{"formula": "B3Co2", "sg": "#194", "xc": "MACE-MPA-0 (machine-learned potential)", "remark": "doubtful: it relaxed to a cell whose proportions differ from the given one's by over 8%", "Hill shear modulus [GPa]": 80.94, "isotropic Young's modulus in the Voigt–Reuss–Hill (VRH) scheme [GPa]": 219.3, "second-order elastic constant C11 [GPa]": 281.1, "second-order elastic constant C12 [GPa]": 219.9, "second-order elastic constant C13 [GPa]": 201.5, "second-order elastic constant C33 [GPa]": 522.0}
{"formula": "HfIr", "sg": "P4/mmm", "xc": "PET-OMat-S (machine-learned potential)", "Hill shear modulus [GPa]": 57.14, "isotropic Young's modulus in the Voigt–Reuss–Hill (VRH) scheme [GPa]": 156.7, "second-order elastic constant C11 [GPa]": 273.6, "second-order elastic constant C12 [GPa]": 141.5, "second-order elastic constant C13 [GPa]": 180.7, "second-order elastic constant C33 [GPa]": 282.6}
{"formula": "MoPdSi3Ti", "sg": "#38", "xc": "MACE-MPA-0 (machine-learned potential)", "Hill shear modulus [GPa]": 60.55, "isotropic Young's modulus in the Voigt–Reuss–Hill (VRH) scheme [GPa]": 158.8, "Poisson's ratio (Voigt–Reuss–Hill average)": 0.312, "speed of sound (longitudinal, polycrystalline) [km/s]": 5.973, "polycrystalline transverse sound velocity [km/s]": 3.124, "Debye characteristic temperature from elastic data [K]": 422.6}
{"formula": "BeMgP4Pb2", "sg": "#82", "xc": "GGA-PBEsol", "Hill shear modulus [GPa]": 29.98, "isotropic Young's modulus in the Voigt–Reuss–Hill (VRH) scheme [GPa]": 77.30, "second-order elastic constant C11 [GPa]": 82.97, "second-order elastic constant C12 [GPa]": 49.25, "second-order elastic constant C13 [GPa]": 47.49}
{"formula": "Ga2SeTe", "sg": "#156", "xc": "PET-OMat-S+D3(BJ) (machine-learned potential)", "Hill shear modulus [GPa]": 17.84, "isotropic Young's modulus in the Voigt–Reuss–Hill (VRH) scheme [GPa]": 44.27, "second-order elastic constant C11 [GPa]": 78.33, "second-order elastic constant C12 [GPa]": 22.28, "second-order elastic constant C13 [GPa]": 10.47, "second-order elastic constant C33 [GPa]": 35.72}
{"formula": "ClF3K2Pd", "sg": "#38", "xc": "GGA-PBEsol", "Hill shear modulus [GPa]": 11.09, "isotropic Young's modulus in the Voigt–Reuss–Hill (VRH) scheme [GPa]": 28.33, "Poisson's ratio (Voigt–Reuss–Hill average)": 0.278, "speed of sound (longitudinal, polycrystalline) [km/s]": 3.277, "polycrystalline transverse sound velocity [km/s]": 1.818}
{"formula": "Sc4IrCo3", "sg": "P4/mmm", "xc": "SevenNet-l3i5 (machine-learned potential)", "Hill shear modulus [GPa]": 28.43, "isotropic Young's modulus in the Voigt–Reuss–Hill (VRH) scheme [GPa]": 79.72, "second-order elastic constant C11 [GPa]": 189.7, "second-order elastic constant C12 [GPa]": 105.8, "second-order elastic constant C13 [GPa]": 110.5, "second-order elastic constant C33 [GPa]": 189.3}
{"formula": "TiCo4Al3", "sg": "P4/mmm", "xc": "PET-OMat-S (machine-learned potential)", "Hill shear modulus [GPa]": 77.46, "isotropic Young's modulus in the Voigt–Reuss–Hill (VRH) scheme [GPa]": 202.4, "second-order elastic constant C11 [GPa]": 253.9, "second-order elastic constant C12 [GPa]": 119.0, "second-order elastic constant C13 [GPa]": 153.8, "second-order elastic constant C33 [GPa]": 207.6}
{"formula": "Ni7Si", "sg": "#187", "xc": "GGA-PBEsol", "Hill shear modulus [GPa]": 84.28, "isotropic Young's modulus in the Voigt–Reuss–Hill (VRH) scheme [GPa]": 225.7, "second-order elastic constant C11 [GPa]": 364.3, "second-order elastic constant C12 [GPa]": 183.3, "second-order elastic constant C13 [GPa]": 150.8, "second-order elastic constant C33 [GPa]": 403.0}
{"formula": "AlO2", "sg": "#2", "xc": "rev-vdW-DF2", "Hill shear modulus [GPa]": 27.47, "isotropic Young's modulus in the Voigt–Reuss–Hill (VRH) scheme [GPa]": 69.28, "Poisson's ratio (Voigt–Reuss–Hill average)": 0.261}
{"formula": "Hf4Pd5In", "sg": "P4/mmm", "xc": "SevenNet-l3i5 (machine-learned potential)", "Hill shear modulus [GPa]": 15.52, "isotropic Young's modulus in the Voigt–Reuss–Hill (VRH) scheme [GPa]": 44.66, "second-order elastic constant C11 [GPa]": 137.3, "second-order elastic constant C12 [GPa]": 121.5, "second-order elastic constant C13 [GPa]": 110.6, "second-order elastic constant C33 [GPa]": 138.3}
{"formula": "Ag2B2SSe3", "sg": "#1", "case": "ordered, space group P1, 50% unlike pairs", "xc": "PET-OMat-S (machine-learned potential)", "Hill shear modulus [GPa]": 24.11, "isotropic Young's modulus in the Voigt–Reuss–Hill (VRH) scheme [GPa]": 65.03, "highest Gamma-point phonon wavenumber of the calculated cell [cm-1]": 623.4, "energy per atom referenced to the C2-ordered phase with 50% unlike pairs [meV per atom]": 1.638, "Poisson's ratio (Voigt–Reuss–Hill average)": 0.349, "speed of sound (longitudinal, polycrystalline) [km/s]": 4.282}
{"formula": "Al3Cu10Ni", "sg": "#156", "xc": "EAM (force field)", "Hill shear modulus [GPa]": 22.26, "isotropic Young's modulus in the Voigt–Reuss–Hill (VRH) scheme [GPa]": 61.32, "second-order elastic constant C11 [GPa]": 110.0, "second-order elastic constant C12 [GPa]": 77.51, "second-order elastic constant C13 [GPa]": 52.85, "second-order elastic constant C33 [GPa]": 165.7}
{"formula": "MgLaPt2Al2", "sg": "P-3m1", "xc": "PET-MAD-S 1.6 (machine-learned potential)", "Hill shear modulus [GPa]": 31.71, "isotropic Young's modulus in the Voigt–Reuss–Hill (VRH) scheme [GPa]": 84.18, "second-order elastic constant C11 [GPa]": 162.4, "second-order elastic constant C12 [GPa]": 79.42, "second-order elastic constant C13 [GPa]": 52.31, "second-order elastic constant C33 [GPa]": 88.21}
{"formula": "AsBiK6", "sg": "#187", "xc": "WC", "Hill shear modulus [GPa]": 6.64, "isotropic Young's modulus in the Voigt–Reuss–Hill (VRH) scheme [GPa]": 17.19, "second-order elastic constant C11 [GPa]": 24.85, "second-order elastic constant C12 [GPa]": 12.83, "second-order elastic constant C13 [GPa]": 4.54, "second-order elastic constant C33 [GPa]": 32.19}
{"formula": "InPRu2", "sg": "#63", "xc": "MACE-MPA-0 (machine-learned potential)", "remark": "doubtful: it relaxed to a cell whose proportions differ from the given one's by over 8%", "Hill shear modulus [GPa]": 42.53, "isotropic Young's modulus in the Voigt–Reuss–Hill (VRH) scheme [GPa]": 115.3, "Poisson's ratio (Voigt–Reuss–Hill average)": 0.356, "speed of sound (longitudinal, polycrystalline) [km/s]": 4.488, "polycrystalline transverse sound velocity [km/s]": 2.122, "Debye characteristic temperature from elastic data [K]": 286.4}